compound; symmetry; case; functional; theoretical band gap [eV]
In₂Cu₂BiSb; P4̄m2; at a pressure of 4 GPa; DFT-PBEsol; 0.0
HfSi₃C₄; Amm2; Pm ordered phase; DFT-PBEsol; 0.9
YGaB2O6; R-3; -; DFT-HSE06; 7.0
Ba4SnGeBi4; Cm; +2.4% biaxial strain in the (010) plane, other dimensions held; DFT-PBEsol; 0.0
GaBN₂; Aem2; -; rev-vdW-DF2; 2.6
PbBiAsO5; P-1; -; HISS; 4.9
MgLaCu₂Sb₂; P3̄m1; -; PBEsol+SOC; 0.0
Co3Zn4; R-3m; -; HISS; 0.0